DFT results

PBEsol ΔSCF on r²SCAN+rVV10 geometries predicts that an F atom (bonded to C; F-C 1.33 Å; one of 3 alike) of intact adsorbed hexafluoroacetylacetone (enol) on clean amorphous InGaZnO<sub>4</sub> surface (surface concentration Γ = 0.86 nm⁻²) (remark: not checked against measurements; one small patch, and a learned potential made the glass; at best metastable, as a reacted form is lower; a bond of the surface opens) has a F 1s CLS w.r.t. the C-bound F site of gas-phase H(hfac) (heavy-neighbour distance 1.34 Å) of -0.35 eV. HSE06-D3//r²SCAN+rVV10 predicts that N,N'-diisopropylacetamidine adsorbed on α-cristobalite SiO2(101) with 4.9 single silanols per nm² (molecularly adsorbed at 0.61 per nm²) (remark: the same calculation in r2SCAN+rVV10 missed its lab check) has a binding energy to the surface (negative if bound) of -1.23 eV.